monoclinic TlAgCrCl6 (space group C2)
functional: r²SCAN+U+rVV10
volume: 26.9 Å³/atom

monoclinic Sc2Zr4Ge3C3 (space group C2/c)
functional: DFT-r2SCAN
theoretical band gap: 0.00 eV

RbCuMnS2 (space group I-4m2)
functional: DFT-r2SCAN
theoretical band gap: 2.07 eV

B2 MgAg (space group Pm-3m)
functional: DFT-r2SCAN
shear modulus: 32.0 GPa
Young's modulus: 83.4 GPa
Poisson ratio: 0.30
density: 6.09 g/cm³
hydrostatic bulk modulus: 70.8 GPa
universal anisotropy index: 2.5
lab value: density 6.042 g/cm³ (single crystal, 298 K), bulk modulus 68.6 GPa (beta', single crystal, 77 K, from single-crystal elastic constants)

rhombohedral SrZnAsBr (space group R-3m)
functional: r²SCAN+rVV10
volume: 27.0 Å³/atom

monoclinic ZnV3O8 (space group Cm)
functional: r²SCAN+U
field gradient Vzz (Zn): -5.07 ×10²¹ V/m²
field gradient's asymmetry (Zn): 0.38
quadrupole coupling size (Zn): 14.9 MHz
highest NQR line (Zn): 4.36 MHz

cubic NiHg4 (space group Im-3m)
functional: DFT-r2SCAN
states at the Fermi level per eV per atom of its element (Ni 3d): 0.28
states at the Fermi level per eV per atom of its element (Hg 5d): 0.004

NiScON (space group P4/mmm)
functional: r²SCAN shifted to the HSE06 gap
theoretical onset above band gap: 0.45 eV
onset of direct absorption at 10 per μm: 3.02 eV
direct absorption at 589 nm: 0.015 per μm
efficiency of an ideal solar cell 0.5 μm thick by direct absorption: 11.1 %

orthorhombic Na2HoMoO4(PO4) (space group Ibca)
functional: DFT-r2SCAN
quadrupole coupling size (Mo): 2.51 MHz
highest NQR line (Mo): 0.692 MHz
field gradient Vzz (P): 1.44 ×10²¹ V/m²
field gradient's asymmetry (P): 0.15

cubic K2NaCrH6 (space group Fm-3m)
functional: DFT-r2SCAN
magnetic moment: 0.00 μB/atom

LaPt2Ge3 (space group I4/mmm)
functional: DFT-r2SCAN
colour CIELAB (L*): 73
colour CIELAB (a*): 3
colour CIELAB (b*): -2
colour CIELAB (C*): 3

orthorhombic Sc2Pt4InGe (space group Amm2)
functional: DFT-r2SCAN
resistivity times mean free path along worst axis: 44.8 ×10⁻¹⁶ Ω m²

triclinic C10H15Cl (space group P-1)
functional: DFT-HSE06
theoretical least direct gap: 6.81 eV
theoretical band gap with spin-orbit coupling: 6.65 eV

tetragonal Y5GaSi2 (space group I4/mcm)
functional: DFT-r2SCAN
mean Bader basin volume (Y): 19.2 Å³
mean Bader basin volume (Ga): 40.6 Å³
mean Bader basin volume (Si): 30.9 Å³

hexagonal K3Mo2O7Br (space group P6_3/mmc)
functional: DFT-r2SCAN
electron density of states mass: 12 m_e
effective density of conduction states at 300 K: 1.1e+21 per cm³
distance to the next conduction band: 0.00 eV
hole mass: 24 m_e
hole density of states mass: 20 m_e
effective density of valence states at 300 K: 2.3e+21 per cm³

trigonal La2Ga2BrCl (space group P3m1)
functional: r²SCAN+rVV10
formation energy: -1.62 eV/atom

KLiSe (space group P4/nmm)
functional: DFT-r2SCAN
mean Bader charge (K): 0.78 e
mean Bader charge (Li): 0.88 e
mean Bader charge (Se): -1.65 e

Zr3Ir2PdZn3 (space group P-62m)
functional: DFT-r2SCAN
wavelength (dip in reflectance): 630 nm
reflectance (dip in reflectance): 48 %

monoclinic CaPtSn2 (space group P2_1/m)
functional: DFT-r2SCAN
field gradient Vzz (Ca): 1.67 ×10²¹ V/m²
field gradient's asymmetry (Ca): 0.02
quadrupole coupling size (Ca): 1.65 MHz
highest NQR line (Ca): 0.353 MHz

orthorhombic Ba2CuZn3 (space group Fmmm)
functional: DFT-r2SCAN
states at the Fermi level per eV per atom of its element (Ba 5d): 0.88
states at the Fermi level per eV per atom of its element (Cu 3d): 0.050
states at the Fermi level per eV per atom of its element (Zn 3d): 0.005

monoclinic indium nitrate (space group Cc)
functional: r²SCAN shifted to the HSE06 gap
refractive index at long wavelengths: 1.58
electronic permittivity: 2.49
refractive index at 589 nm: 1.60
birefringence at long wavelengths: 0.043
birefringence at 589 nm: 0.047
Abbe number: 36

tetragonal GaGe2Si (space group I-42d)
functional: DFT-r2SCAN
mean Bader basin volume (Ga): 19.7 Å³
mean Bader basin volume (Ge): 24.6 Å³
mean Bader basin volume (Si): 20.0 Å³

orthorhombic YAuAl2 (space group Cmcm)
functional: DFT-r2SCAN
electrons per atom (filled shells, Y 4d): 2.3
band centre from the Fermi level (filled shells, Y 4d): -2.78 eV
electrons per atom (filled shells, Au 5d): 9.5
band centre from the Fermi level (filled shells, Au 5d): -6.11 eV
electrons per atom (filled shells, Al 3p): 2.4
band centre from the Fermi level (filled shells, Al 3p): -3.52 eV

tetragonal Ta2FeB2 (space group P4/mbm)
functional: DFT-r2SCAN
bulk modulus: 273 GPa